First-principles data

Within DFT (r2SCAN), a zirconium-on-titanium substitution in CaTi₂O₄ (space group Cmcm) (1 in 12) is found to have an energy of substitution of -0.01 eV. Within DFT (r2SCAN), the (110) facet of SrWGaO₅ (space group C2/c) (10.3 Å film) is found to have an average nearest-neighbour interatomic distance of 1.913 Å, a film thickness (nucleus to nucleus) of 8.661 Å and a smallest interatomic separation of 1.779 Å. Within DFT (r2SCAN), BaPt₂CuGa₄ (space group R3̄m) is found to have a cell volume per atom of 19.3 Å^3/atom. A neutral vacancy on the niobium sublattice (14-fold site) in Nb₃Ru₄Ga (space group R3̄m) (32-atom cell) was studied in DFT (r2SCAN), where its max. displacement of host atoms equals 0.109 Å.